crystal, space group, case, theory, remark, result
IrGe4, "P3121, no. 152", "Cr atom occupying a Ge lattice site (Cr(Ge)) (site 1 of 3), substituted fraction x = 1/24", DFT-HSE06, -, DOS near E_F (about ±0.4 eV) 0.186 states/eV per atom; near-E_F spin polarization 10.35 %; cell spin magnetic moment 3.944 Bohr magnetons; largest atomic spin magnetic moment 3.769 Bohr magnetons
Pt6PdAl, P4/mmm, -, SG4, -, DOS near E_F (about ±0.4 eV) 0.926 states/eV per atom
CuO, "P42/mmc, no. 131", "Au atom occupying a Cu lattice site (Au(Cu)), substituted fraction x = 1/16", DFT (LDA), -, DOS near E_F (about ±0.4 eV) 0.563 states/eV per atom
Cu2InSeS2, Cc, -, DFT-r2SCAN, -, DOS near E_F (about ±0.4 eV) 0.474 states/eV per atom
TiV3Mo8, "P-4m2, no. 115", -, DFT-PBEsol, -, DOS near E_F (about ±0.4 eV) 1.164 states/eV per atom; near-E_F spin polarization 9.49 %; largest atomic spin magnetic moment 0.572 Bohr magnetons
Ti2RhSi2, P4/mbm, "Ge substituting for Si, 1 in 12", DFT-r2SCAN, -, DOS near E_F (about ±0.4 eV) 0.507 states/eV per atom
TiZr2TaSe8, "C2/m, no. 12", "neutral missing Se atom (V(Se)) (site 4 of 4), 24-atom supercell", rVV10, -, DOS near E_F (about ±0.4 eV) 0.588 states/eV per atom
ScZr3N4, "Pm-3m, no. 221", -, rev-vdW-DF2, -, DOS near E_F (about ±0.4 eV) 0.312 states/eV per atom
W, -, -, DFT-HSE06, doubtful, DOS near E_F (about ±0.4 eV) 0.344 states/eV per atom
Zr2AlFe7Au2, Cmm2, close pair, DFT-HSE06, -, DOS near E_F (about ±0.4 eV) 0.430 states/eV per atom; near-E_F spin polarization -26.25 %; cell spin magnetic moment 35.31 Bohr magnetons; largest atomic spin magnetic moment 3.058 Bohr magnetons
TaMoSSe3, "P3m1, no. 156", "neutral native Ta interstitial (Ta(i)), 48-atom supercell", DFT (LDA), -, DOS near E_F (about ±0.4 eV) 0.338 states/eV per atom
TiPd2Zn3, "P4mm, no. 99", -, DFT-HSE06, -, DOS near E_F (about ±0.4 eV) 0.348 states/eV per atom; near-E_F spin polarization 7.03 %; largest atomic spin magnetic moment 0.716 Bohr magnetons
V2MoNi, "P4/mmm, no. 123", -, DFT-PBEsol, -, DOS near E_F (about ±0.4 eV) 1.206 states/eV per atom
NbVAl2, "P4/mmm, no. 123", "neutral missing Al atom (Va(Al)), 32-atom supercell", DFT-r2SCAN, -, DOS near E_F (about ±0.4 eV) 0.663 states/eV per atom
Nb5Pd2, "I4/mmm, no. 139", "neutral C interstitial defect (C(i)), 35-atom supercell", HSEsol, -, DOS near E_F (about ±0.4 eV) 0.668 states/eV per atom
In4N2AsSb, "Pmm2, no. 25", "neutral missing As atom (V(As)), 32-atom supercell", r2SCAN+SOC, -, DOS near E_F (about ±0.4 eV) 0.155 states/eV per atom